| formula | symmetry | system | method | m$_e$* [m_0] | experimental value |
|---|---|---|---|---|---|
| monoclinic Ga$_2$AlInO$_6$ | Cm | - | mBJ | 0.36 | - |
| monoclinic CdHgZn$_2$P$_2$BrCl | Cm | - | LDA | 0.16 | - |
| monoclinic In$_3$GaSe$_3$S | Pm | two-dimensional crystal, layer count 2 | r²SCAN+D3(BJ) | 0.18 | - |
| monoclinic Hf$_2$SnS$_6$ | C2/m | two-dimensional crystal, number of layers: 1 | PBE+D3(BJ) | 0.47 | - |
| orthorhombic WSSe | Imm2 | two-dimensional crystal, number of layers: 1 | rev-vdW-DF2 | 0.39 | - |
| beta-ZrNCl | - | - | LDA | 0.88 | - |
| orthorhombic CdIn$_2$S$_4$ | Ama2 | - | r²SCAN | 0.22 | CdIn2S4 (Fd-3m): electron mass = 0.17 m_e (Faraday effect) |
| orthorhombic MgTiSnO$_5$ | Cmc2$_1$ | - | PBEsol | 1.34 | - |